r2SCAN+SOC run on L12 Pt3Ag (Pm-3m) finished: D(E) averaged from about 0.2 eV below to about 0.2 eV above E_F = 0.933 states/eV per atom
vdW-DF3-opt2 run on LaIr2GeSi (I4mm), (100) surface, 4.1 Å film finished: D(E) averaged from about 0.2 eV below to about 0.2 eV above E_F = 0.535 states/eV per atom
HSE run on Fe2CoGe (F-43m) finished: D(E) averaged from about 0.2 eV below to about 0.2 eV above E_F = 0.559 states/eV per atom, spin polarization near the Fermi level = -57.75 %, maximum local spin moment = 3.045 μB
WC run on NiCu5Al4 (#8) finished: D(E) averaged from about 0.2 eV below to about 0.2 eV above E_F = 0.288 states/eV per atom